DFT results

## ThFeAsN (space group P4/nmm)
r2SCAN meta-GGA results
band gap pressure coefficient: -30.3 meV/GPa
calculated band-gap deformation potential dE_g/d ln V: 2.57 eV
calculated slope of the minimum direct gap vs. ln(V/V0): 2.30 eV
slope of ln(magnetic moment) vs. ln(volume): 0.56
bulk modulus B: 85.0 GPa